DFT results

1. MgZnSe₂ in P-4m2, tetragonal, Sn_Se defect, chemically ordered alloy: HSE06 (remark: this charge state isn't settled) distance between Sn and its nearest neighbor Zn in the +1 charge state 2.58 Å, distance of the Sn atom from the lattice site, charge +1 0.58 Å, distance between Sn and its nearest neighbor Zn in the 0 charge state 2.55 Å, distance of the Sn atom from the lattice site, charge 0 0.33 Å